Calculated properties

Calculations on Mn2FeRh9 [P4/mmm] with r²SCAN yield a manganese electric field gradient (V_zz) of -0.70 ×10²¹ V/m², an asymmetry parameter of the electric field gradient at Mn of 0.00, a magnitude of C_Q(Mn) of 5.61 MHz, a position of the highest-frequency peak in the manganese NQR spectrum of 1.68 MHz, an iron electric field gradient (V_zz) of -1.08 ×10²¹ V/m² and an asymmetry parameter of the electric field gradient at Fe of 0.00.
Calculations on TlAlF4 [P4/mmm] with r²SCAN yield a thallium electric field gradient (V_zz) of 3.86 ×10²¹ V/m², an asymmetry parameter of the electric field gradient at Tl of 0.00, an aluminum electric field gradient (V_zz) of -2.29 ×10²¹ V/m², an asymmetry parameter of the electric field gradient at Al of 0.00, a magnitude of C_Q(Al) of 8.10 MHz and a position of the highest-frequency peak in the aluminum NQR spectrum of 2.43 MHz.